r2SCAN+rVV10 predicts that C7H5O2Cl in P21, #4 has an E_f of -0.28 eV atom⁻¹.
DFT-r2SCAN predicts that AgPdSn in P4/nmm, #129 has an E_f of -0.21 eV atom⁻¹.
r2SCAN+rVV10 predicts that PaSe6Tl2Y2 in C2/m, #12 has an E_f of -1.59 eV atom⁻¹.
r2SCAN+U+rVV10 predicts that C4H8CrO5 in C2/c has an E_f of -0.86 eV atom⁻¹.
DFT-r2SCAN predicts that SbTi3 in Pm-3m, #221 has an E_f of -0.40 eV atom⁻¹.
r2SCAN+rVV10 predicts that Cs2ThBr4F2 in C2/m has an E_f of -2.68 eV atom⁻¹.
DFT-r2SCAN gives ZrCrRuAl in F-43m an E_f of -0.55 eV atom⁻¹.
DFT-r2SCAN predicts that CaGa3GdO7 in Cmm2, #35 has an E_f of -2.64 eV atom⁻¹.
DFT-r2SCAN gives Ga2SbSc5 in I4/mcm, #140 an E_f of -0.73 eV atom⁻¹.
DFT-r2SCAN gives Cu8MgY3 in R3m, #160 an E_f of -0.17 eV atom⁻¹.
DFT-r2SCAN predicts that As2O8Pd3 in P-1, #2 has an E_f of -0.86 eV atom⁻¹.
DFT-r2SCAN predicts that AcO6PuZr in P-31c, #163 has an E_f of -3.46 eV atom⁻¹.
DFT-r2SCAN predicts that Hf3Nb2Ga3 in P63/mcm has an E_f of -0.54 eV atom⁻¹.
DFT-r2SCAN predicts that Ag2LaSr in Amm2, #38 has an E_f of -0.25 eV atom⁻¹.
DFT-r2SCAN predicts that Ir5V in Cmmm, #65 has an E_f of -0.35 eV atom⁻¹.
r2SCAN+U predicts that BaFe4HoO7 in P1, #1 has an E_f of -2.24 eV atom⁻¹.